Simulation summary

Compound; Symmetry; Case; Theory; Remark; Result
clean RuO2(110) surface; -; ordered monolayer of the sulfonic acid C4H10O3S (R-SO3H → RSO3* + H*, R = butyl, H* on a surface anion), grafting density 2.55 molecules/nm², 1 per simulation cell; optB88-vdW on rev-vdW-DF2 geometries; "this kind of calculation missed its lab check; r2SCAN+rVV10's magnetism here may be an artefact; such changes were mostly too negative; noisy by about 0.05 eV; without spin, though the layer may be magnetic"; change in work function on coating -0.25 eV
MgO; Fm-3m; N on O's site next to a vacancy of Mg, charge +1, Cs symmetry, atom: the defect's N, with 1 O and 1 Mg as neighbours; r²SCAN; -; "single-atom (Einstein) wavenumber (stiffest axis, with all other atoms held) 856 cm-1; single-atom (Einstein) wavenumber (middle axis, with all other atoms held) 354 cm-1; single-atom (Einstein) wavenumber (softest axis, with all other atoms held) 296 cm-1"
bare monoclinic-phase HfO2 (-111) substrate; -; "O atom (bonded to H and C, and to Hf of the surface; donating an H bond to O) of intact adsorbed CF3COOH, adsorbed at a surface density of 0.76 × 10¹⁴ per cm²"; PBEsol ΔSCF on r2SCAN+rVV10 geometries; "not checked against measurements; at best metastable, as a reacted form is lower; a bond of the surface opens"; core-level O 1s binding-energy shift (relative to O bonded to H and C in gaseous CF3COOH) -3.23 eV
the second intermediate in the aqueous cleavage of the Si-O bond of Si(OH)3-OC2H5 (a cluster model of deposited SiO2) by water; -; "3 further explicit waters, in pure water, associative path; at this point: adduct"; ωB97M-V/SMD//B3LYP-D4; -; "Si-O Wiberg bond order (bond to the leaving group) 0.54; intrinsic atomic orbital charge on the central Si 1.86 e; intrinsic atomic orbital charge on the leaving O -0.74 e"